At the GGA-PBEsol level, neutral antisite Ca on the Mg sublattice in MgCa₅ (space group P6̄2m) (calcium-rich, 36 atoms/cell) shows a formation energy of 0.1 eV.
According to optB88-vdW, neutral antisite As on the Al sublattice (site 5 of 5) in Al₅InAs₅Sb (space group Pm) (24-atom supercell, elemental reference states) has a formation energy of 2.3 eV.
According to r2SCAN+SOC, neutral antisite Pt on the Sc sublattice (site 2 of 3) in Ni₄PtSc₅ (space group P4/mmm) (40-atom supercell, elemental reference states) (remark: doubtful: it includes the strain energy of another functional's geometry) has a formation energy of 0.0 eV.
According to r2SCAN+SOC, the neutral Sn vacancy (4-fold site) in Sn₂Ti (space group Fddd) (titanium-rich, 36 atoms/cell) (remark: doubtful: it includes the strain energy of another functional's geometry) has a formation energy of 1.6 eV.
According to HSE, a neutral Sb interstitial in In7P6Sb (space group P1) (28-atom cell, from the pure elements) (remark: doubtful: it includes the strain energy of another functional's geometry) has a formation energy of 3.6 eV.
At the PET-MAD-S 1.6 (machine-learned potential) level, the neutral F vacancy in NbZnF₆ (space group P312) (24-atom supercell, elemental reference states) shows a formation energy of 4.8 eV.
According to HSE06+D3(BJ), neutral antisite Se on the S sublattice (site 2 of 5) in W₃TaS₅Se₃ (space group P1) (24-atom supercell, elemental reference states) (remark: doubtful: it includes the strain energy of another functional's geometry) has a formation energy of 0.5 eV.
At the PET-OMAD-S (machine-learned potential) level, a neutral Ti vacancy (site 1 of 2) in Zr5Ti3N8 (space group Cmm2) (32-atom cell, from the pure elements) shows a formation energy of 3.6 eV.
According to r2SCAN+SOC, neutral antisite Y on the Sn sublattice in SnY₄PTe₂ (space group P2/m) (32-atom supercell, elemental reference states) (remark: doubtful: it includes the strain energy of another functional's geometry) has a formation energy of 4.7 eV.
According to GGA-PBEsol, the neutral Pt vacancy in PtCa₂Ge₂ (space group C2/m) (30-atom supercell, elemental reference states) has a formation energy of 2.4 eV.
At the GGA-PBEsol level, the neutral Re vacancy in ReCoSr₂O₆ (space group P2₁/c) (40-atom supercell, elemental reference states) (remark: not the ground state; doubtful) shows a formation energy of 4.3 eV.
At the r²SCAN level, the neutral O vacancy in layered antiperovskite Li₇O₂Br₃ (space group I4/mmm) (24-atom supercell, elemental reference states) shows a formation energy of 7.0 eV.
At the HSE level, neutral antisite Se on the S sublattice (site 2 of 3) in Pb₇S₃Se₄ (space group Cm) (42-atom supercell, elemental reference states) (remark: doubtful: it includes the strain energy of another functional's geometry) shows a formation energy of -0.1 eV.
According to HSE, the neutral S vacancy (next to 4 Cd) in ZnCd₇S₂Se₆ (space group Pm) (32-atom supercell, elemental reference states) has a formation energy of 3.0 eV.
At the MACE-MPA-0 (machine-learned potential) level, the neutral H vacancy (6-fold site) in a sheet of LaH₂Cl (72-atom supercell, elemental reference states) shows a formation energy of 0.4 eV.
According to GGA-PBEsol, a neutral Te-on-Se antisite (site 2 of 2) in Ge6S3Se2Te (space group Cm) (36-atom cell, from the pure elements) has a formation energy of 0.5 eV.
According to optPBE-vdW, neutral antisite Na on the Ba sublattice in Ba₃NaSbO₆ (space group R3̄c) (44-atom supercell, elemental reference states) (remark: doubtful: it includes the strain energy of another functional's geometry) has a formation energy of 4.3 eV.
At the PET-OMat-S (machine-learned potential) level, the neutral K self-interstitial in Cu₃K₂CsSb₂ (space group R3̄m) (32-atom supercell, elemental reference states) shows a formation energy of 0.6 eV.
At the r2SCAN+D3(BJ) level, the neutral O vacancy (6-fold site) in TiMgLi₂O₄ (space group I4̄m2) (40-atom supercell, elemental reference states) shows a formation energy of 6.4 eV.
According to GGA-PBEsol, the neutral Pt vacancy in D019 PtCo₃ (platinum-rich, 24 atoms/cell) has a formation energy of 2.8 eV.
At the PET-OMAD-S (machine-learned potential) level, neutral antisite Nb on the Sc sublattice in NbSc₂Ba₃O₉ (space group P3̄m1) (30-atom supercell, elemental reference states) shows a formation energy of -2.3 eV.
According to HSE, a neutral Ni vacancy (site 1 of 2) in Ni2AgCuAl6 (space group P3m1) (40-atom cell, from the pure elements) (remark: doubtful: it includes the strain energy of another functional's geometry) has a formation energy of 2.1 eV.
According to rev-vdW-DF2, the neutral Ca vacancy in Au₃Ca₄Sb (space group I4/mmm) (32-atom supercell, elemental reference states) (remark: doubtful: it includes the strain energy of another functional's geometry) has a formation energy of 2.2 eV.
According to r²SCAN, the neutral Pt vacancy in Al₄PtSi (space group R3̄m) (24-atom supercell, elemental reference states) has a formation energy of 4.4 eV.
At the HSE level, neutral antisite Ba on the Ga sublattice (site 2 of 5) in ordered BaIn₀.₅Ga₃.₅ (space group P4̄m2) (30-atom supercell, elemental reference states) (remark: doubtful: it includes the strain energy of another functional's geometry) shows a formation energy of 1.8 eV.
According to GGA-PBEsol, the neutral Cu vacancy in Cu₂AuGeTe₄ (space group I4̄2m) (32-atom supercell, elemental reference states) has a formation energy of 0.6 eV.
According to HSE, the neutral O self-interstitial in Fe₂CdO₄ (space group I4₁/amd) (28-atom supercell, elemental reference states) has a formation energy of 1.8 eV.
According to SevenNet-l3i5 (machine-learned potential), neutral antisite Pd on the Sr sublattice (16-fold site) in AuPd₈Sr₃ (space group C2/m) (36-atom supercell, elemental reference states) has a formation energy of 2.3 eV.
According to GGA-PBEsol, a neutral Mg vacancy in Mg6SiO8 (space group Fm-3m) (60-atom cell, from the pure elements) has a formation energy of 8.6 eV.
According to rVV10, the neutral Ta self-interstitial in SnTa₂HfSe₈ (space group P2/m) (36-atom supercell, elemental reference states) has a formation energy of 0.1 eV.
According to GGA-PBEsol, a neutral Al vacancy in YAu2Al3 (space group P6/mmm) (54-atom cell, from the pure elements) (remark: doubtful) has a formation energy of 0.8 eV.
According to GGA-PBEsol, neutral antisite Zn on the Au sublattice in ZnAuNi₂ (space group P4/mmm) (32-atom supercell, elemental reference states) has a formation energy of -0.5 eV.